O vacancy with added NH near the interface of SiO2 on Si(001) (model 2), within non-crystalline SiO2, 5.2 Å from interface no. 1
functional: HISS
remark: one site in one model; not checked against measurements
binding energy (positive if bound) relative to a free NH radical, charge 0 before and after: 7.00 eV
Eb(NH) relative to the isolated NH radical, Eb > 0 if bound, EF = EV of Si: 7.00 eV
binding energy of NH relative to the free radical (positive = bound), Fermi energy at the Si gap centre: 7.00 eV
Eb relative to an isolated NH radical (positive if bound), EF at the conduction-band minimum of Si: 7.00 eV